Computed values

Formula, Space group, System, Functional, Remark, Result, observed
Ta2Co, I4/mcm, "In substituting for Ta, 1 in 16", GGA-PBEsol, -, N(E) within ~0.4 eV of EF 0.939 states/eV per atom, -
Mn2ZnC, P63/mmc, "N substituting for C, 25% N", optB86b-vdW, -, N(E) within ~0.4 eV of EF 0.667 states/eV per atom; spin polarization around the Fermi energy -3.05 %; total spin moment per cell 14.82 μ_B; highest spin moment of any atom 1.967 μ_B, -
Ge3Sb2SeTe5, Cm, "neutral Ge vacancy (site 1 of 3), 33-atom cell", HSE06, -, N(E) within ~0.4 eV of EF 0.230 states/eV per atom, -
InPd, Pm-3m, "Ca_In center, 1 out of 16", HISS, -, N(E) within ~0.4 eV of EF 0.269 states/eV per atom, -
AgIn2Nb, P4/mmm, -, r²SCAN, -, N(E) within ~0.4 eV of EF 0.319 states/eV per atom, -
CaPdRuGe2, I-4m2, "In substituting for Pd, 1 in 5", r²SCAN, -, N(E) within ~0.4 eV of EF 0.465 states/eV per atom, -
AlY2Zn, P4/mmm, -, HSE06, -, N(E) within ~0.4 eV of EF 0.468 states/eV per atom, -
AlSc2Zn, P4/mmm, -, GGA-PBEsol, -, N(E) within ~0.4 eV of EF 0.633 states/eV per atom, -
As2ScY2, P4/mbm, "Sb_As center, 1 out of 12", OFR2, -, N(E) within ~0.4 eV of EF 0.726 states/eV per atom, -
Co2NiAg, P4/mmm, "Fe substituting for Ni, 1 in 8", BEEF-vdW, -, N(E) within ~0.4 eV of EF 1.222 states/eV per atom; spin polarization around the Fermi energy -77.37 %; total spin moment per cell 33.75 μ_B; highest spin moment of any atom 2.720 μ_B, -
Hf4N7TiV2, R3m, "Zr_Hf center (site 4 of 4), 25% Zr substitution", r²SCAN, not the ground state; doubtful, N(E) within ~0.4 eV of EF 0.488 states/eV per atom, -
Ca2Ga4NiRh3, P-4m2, "Ca_i^{0} center, supercell of 30 atoms", rev-vdW-DF2, -, N(E) within ~0.4 eV of EF 0.440 states/eV per atom, -
Co5Ni6Pt3, P3m1, "Al_Ni center (site 5 of 6), 16.7% Al substitution", LDA, -, N(E) within ~0.4 eV of EF 1.343 states/eV per atom; spin polarization around the Fermi energy -55.38 %; total spin moment per cell 11.29 μ_B; highest spin moment of any atom 1.787 μ_B, -
Nb5Cu4Si4, I4/m, "Pd substituting for Cu, 1 in 12", GGA-PBEsol, -, N(E) within ~0.4 eV of EF 0.362 states/eV per atom, -
Al4CN3Ti8, P-3m1, "O_N center (site 2 of 2), 16.7% O substitution", GGA-PBEsol, -, N(E) within ~0.4 eV of EF 0.445 states/eV per atom, -
Au3Pd12Sb, P4/mmm, "Sb_Pd^{0} center (site 1 of 5), supercell of 32 atoms", GGA-PBEsol, -, N(E) within ~0.4 eV of EF 0.866 states/eV per atom, -
Ta3W, R-3m, "W_Ta^{0} center, supercell of 32 atoms", HSE06, -, N(E) within ~0.4 eV of EF 0.860 states/eV per atom, -
As8Te3, C2/m, "V_As^{0} center (site 4 of 4), supercell of 33 atoms", LDA, "doubtful: the average over energy may be far from the value at the Fermi level itself, and can even change the other way", N(E) within ~0.4 eV of EF 0.291 states/eV per atom, -
S5Sn4, I4/m, "V_S^{0} center (5-fold site), supercell of 36 atoms", WC, -, N(E) within ~0.4 eV of EF 0.158 states/eV per atom, -
Ga3Ir4V, C2/m, -, r²SCAN, -, N(E) within ~0.4 eV of EF 0.387 states/eV per atom; spin polarization around the Fermi energy 33.27 %; highest spin moment of any atom 0.273 μ_B, -
Cu11In9, P2/m, "Pb_In center (site 1 of 5), 1 out of 18", HISS, -, N(E) within ~0.4 eV of EF 0.206 states/eV per atom, -
Ti5As3, P63/mcm, -, HISS, -, N(E) within ~0.4 eV of EF 0.608 states/eV per atom, -
6R-TaS2, R3m, "Gd substituting for Ta (site 1 of 2), 1 in 8", rVV10, -, N(E) within ~0.4 eV of EF 0.469 states/eV per atom; spin polarization around the Fermi energy -0.36 %, -
CHf3N2Zr, R3m, -, HSEsol, -, N(E) within ~0.4 eV of EF 0.384 states/eV per atom, -
Cs2Fe4PSb3, Amm2, -, HSE06, -, N(E) within ~0.4 eV of EF 0.381 states/eV per atom; spin polarization around the Fermi energy 67.35 %; highest spin moment of any atom 2.697 μ_B, -
hexagonal titanium diboride, -, "In_Ti center, 1 out of 8", r²SCAN, -, N(E) within ~0.4 eV of EF 0.150 states/eV per atom, -
ruthenia, P4_2/mnm, "P_Ru center, 1 out of 8", LDA, -, N(E) within ~0.4 eV of EF 0.645 states/eV per atom, -
BaCuSn, P6_3/mmc, "Au_Cu center, 1 out of 8", r2SCAN+rVV10, -, N(E) within ~0.4 eV of EF 0.676 states/eV per atom, -
Ba2MgAu4Si3, P-4m2, "As substituting for Si (4-fold site), 1 in 12", GGA-PBEsol, -, N(E) within ~0.4 eV of EF 0.427 states/eV per atom, -
NbRh, Pmma, -, r2SCAN+SOC, -, N(E) within ~0.4 eV of EF 0.866 states/eV per atom, -
AgCa2In8, P4/mmm, "Si_In center (site 2 of 3), 1 out of 32", r2SCAN+SOC, -, N(E) within ~0.4 eV of EF 0.407 states/eV per atom, -
Cu3Au-type CrPt3, -, -, GAM, -, N(E) within ~0.4 eV of EF 1.252 states/eV per atom; spin polarization around the Fermi energy 52.40 %; highest spin moment of any atom 3.034 μ_B, "ordered moment 2.22 μB (for Cr, 300 K, ordered alloy)"